Computed values

Formula & Case & Functional & Remark & Result \\
\hline
amorphous InGaZnO4 of low density (4.75 g/cm³) & In atom (bonded to 6 O; 3.77 Å from the defect) at interstitial H (charge -1; as a hydroxyl; nearest metals In at 2.5 Å, Zn at 2.5 Å, In at 2.8 Å, Ga at 2.9 Å and In at 3.0 Å) & r2SCAN & not checked against measurements; a learned potential made the glass; metals trap two of the electrons, and in HSE06 such forms are almost never as stable as charge +1; without the cell's charged background, about 0.2 eV higher per unit of positive charge; with the core hole its sign may differ & In 1s BE shift (initial state only) vs. mean In BE of the defect-free film -0.37 eV; change in the atom's initial-state In 1s binding energy on introducing the defect -0.09 eV \\
amorphous InGaZnO_x (In/Ga/Zn molar ratio 10/1/1) & O atom (bonded to 3 In and 1 Zn; 2.74 Å from the defect) at interstitial H (charge +1; as a hydroxyl; nearest metals In at 2.6 Å, In at 2.6 Å, Ga at 2.7 Å, In at 3.1 Å and Zn at 3.2 Å) & HSE06 on r2SCAN geometries & such values missed their lab check; a learned potential made the glass & electric quadrupole coupling constant C_Q of the O-17 nucleus -2.08 MHz \\